Q: What does r2SCAN meta-GGA give for Mg3Pd5 (Pbam)?
A: The interband ε2 (3 eV) is 9.1 and the interband ε2 (5 eV) is 4.3.

Q: What does r2SCAN meta-GGA give for Li5Mg7 (C2/m)?
A: The interband ε2 (0.5 eV) is 54, the interband ε2 (0.75 eV) is 15, the interband ε2 (1 eV) is 6.9, the interband ε2 (1.25 eV) is 7.4, the interband ε2 (1.5 eV) is 24 and the interband ε2 (2 eV) is 21.

Q: What does r2SCAN meta-GGA give for Ag2CaGa2Mg (P-3m1)?
A: The interband ε2 (0.5 eV) is 46, the interband ε2 (0.75 eV) is 37, the interband ε2 (1 eV) is 28, the interband ε2 (1.25 eV) is 19, the interband ε2 (1.5 eV) is 22 and the interband ε2 (2 eV) is 11.

Q: What does r2SCAN+rVV10 give for Ca2NSrZn (P4/mmm)?
A: The interband ε2 (3 eV) is 9.0 and the interband ε2 (5 eV) is 3.2.

Task: estimate the r2SCAN meta-GGA result for Au2GaLa8 (C2/m).
Answer: interband ε2 (3 eV) 9.1 and interband ε2 (5 eV) 4.7

Q: What does r2SCAN meta-GGA give for Al7PtSr2 (P-4m2)?
A: The interband ε2 (3 eV) is 15 and the interband ε2 (5 eV) is 4.7.

Task: estimate the r2SCAN meta-GGA result for Ag2InLa2 (Cmmm).
Answer: interband ε2 (3 eV) 7.5 and interband ε2 (5 eV) 6.8

Task: estimate the r2SCAN meta-GGA result for Sc11Ru4 (Fm-3m).
Answer: interband ε2 (0.5 eV) 86, interband ε2 (0.75 eV) 40, interband ε2 (1 eV) 22, interband ε2 (1.25 eV) 19, interband ε2 (1.5 eV) 16 and interband ε2 (2 eV) 21